Computed values

Sr₂TiSnO₆ in I4/m; PBEsol (remark: doubtful: the cell and its end members may not have kept one structure); energy of mixing from SrTiO3 and SrSnO3 in the I4/mcm structure: 5.228 meV/atom